DFT results

InTe2 [C2/m] was studied in DFT-PBEsol, where its electronic density of states near the Fermi level (within about 0.2 eV) equals 0.353 states/eV per atom. orthorhombic Ca2O3Ta [Immm] (8 GPa) was studied in DFT-HSE06, where its electronic density of states near the Fermi level (within about 0.2 eV) equals 0.244 states/eV per atom.